Calculated properties

RPBE//rev-vdW-DF2 predicts that CO-precovered Ru(0001) (9.8 CO per nm²) with adsorbed HCO (1.02 nm² surface supercell) (remark: the same calculation in rev-vdW-DF2 missed its lab check on clean surfaces; an adsorbed state may be short-lived) has a ΔΔE_ads vs. clean surface (positive = weaker binding) of 0.52 eV.